Simulation summary

| compound | space group | system | functional | remark | surface energy σ [J/m^2] |
|---|---|---|---|---|---|
| TlAuO2 | Cmcm | (100) surface | DFT (r2SCAN) | - | 0.16 |
| Y3GeO7 (121) | C2221, No. 20 | - | DFT (r2SCAN) | may be polar | 0.96 |
| Sr2AlGeRu2O10 | P2/c | (011) surface | DFT (r2SCAN) | - | 1.15 |
| K5Ag4TbAu4F32 | P4 | (121) surface | DFT (r2SCAN) | may be polar | 0.31 |
| Al8Fe4La (-111) | P1, No. 1 | - | DFT (r2SCAN) | - | 1.39 |
| Ru3CrSi2 (10-12) | P-3m1, No. 164 | - | DFT (r2SCAN) | - | 2.34 |
| Li3HTeO5 (001) | P-1, No. 2 | - | DFT (r2SCAN) | - | 0.58 |
| V2P | Amm2 | (051) surface | DFT (r2SCAN) | - | 2.07 |
| Mn4RhAl | Amm2 | (113) surface | DFT (r2SCAN) | - | 1.63 |
| SnMgCu2S4 (213) | I-4, No. 82 | - | r2SCAN+rVV10 | may be polar | 0.72 |
| GaSe (010) | Iba2, No. 45 | - | r2SCAN+rVV10 | - | 0.38 |
| FeScGe (21-31) | P-62m, No. 189 | - | DFT (r2SCAN) | - | 1.65 |
| Heusler SnTiPd2 (111) | Fm-3m, No. 225 | - | DFT (PBEsol) | perhaps lowered by a distortion | 1.45 |
| Mn6Cr2Ti3Zr (10-11) | P3m1, No. 156 | - | DFT (r2SCAN) | - | 2.13 |
| Fe7Si (111) | Pm-3, No. 200 | - | DFT (r2SCAN) | - | 2.10 |
| c-Zr3N4 (321) | - | - | DFT (r2SCAN) | - | 1.98 |
| Li2OHCl (101) | Pnma, No. 62 | - | DFT (r2SCAN) | - | 0.28 |
| Ca2SnS4 | C2/m | (001) surface | r2SCAN+rVV10 | perhaps lowered by a distortion | 0.28 |
| 1T-MoS2 (20-21) | - | - | r2SCAN+rVV10 | perhaps lowered by a distortion | 0.38 |
| BeNiW (013) | Pnma, No. 62 | nonmagnetic calculation | DFT (r2SCAN) | - | 3.58 |
| IrO2H (012) | Pmn21, No. 31 | - | r2SCAN+rVV10 | may be polar | 1.86 |
| Na6Cd2O8 (0001) | R3m, No. 160 | - | DFT (r2SCAN) | may be polar | 0.65 |
| Fe3RhSi4 | R3 | (2-1-13) surface | DFT (r2SCAN) | - | 2.01 |
| Mn2BeLi5N3S (010) | Pc, No. 7 | - | DFT (r2SCAN) | - | 0.91 |
| VNb2S9 (10-2) | P21/m, No. 11 | - | r2SCAN+D4 | - | 0.34 |
| Ta2SrH6 (331) | Fd-3m, No. 227 | - | DFT (r2SCAN) | perhaps lowered by a distortion | 1.07 |
| NaInSnO4 | P4122 | (001) surface, another cut | DFT (r2SCAN) | may be polar | 1.22 |
| Ca2MnAl3 | R-3m | (21-31) surface | DFT (r2SCAN) | - | 1.06 |
| Pd9V2Ti (10-11) | P-3m1, No. 164 | - | DFT (r2SCAN) | - | 1.87 |
| Mg2SiO4 (110) | Pnma, No. 62 | - | DFT (r2SCAN) | - | 1.04 |
| MgLa2GeO6 (112) | P21/c, No. 14 | - | DFT (r2SCAN) | - | 1.26 |
| Co3MnTi4 (321) | Im-3m, No. 229 | - | DFT (r2SCAN) | - | 2.52 |